Calculations on chlorine at the tellurium position (Cl_Te) (site 2 of 6) in a sheet of Bi1 Sb3 Te6 (1 of 12 replaced) with PBE (remark: doubtful) yield an electron work function of 4.41 eV.